Calculated properties

- Pt₃IrGe₂Si₂ (Pm, No. 6), +1.5% (010) biaxial strain: PET-MAD-S 1.6 (machine-learned potential) energy relative to the unstrained cell 4.498 meV/atom, mean in-plane stress, positive in tension 3.092 GPa
- Ag3CuI4 (P-43m), +1.6% biaxial strain in the (110) plane: HSE03 (remark: doubtful: it includes the strain energy of another functional's geometry) energy relative to the unstrained cell 1.675 meV/atom
- Bi₂Sb₄Se₂Te₇ (Cm, No. 8), +1.5% (100) biaxial strain: PET-MAD-S 1.6+D3(BJ) (machine-learned potential) energy relative to the unstrained cell 2.530 meV/atom, mean in-plane stress, positive in tension 0.798 GPa
- InGa₂AlSb₄ (Cm, No. 8), +1% uniaxial strain parallel to [100]: PBE energy relative to the unstrained cell 0.726 meV/atom, uniaxial stress, positive in tension 0.757 GPa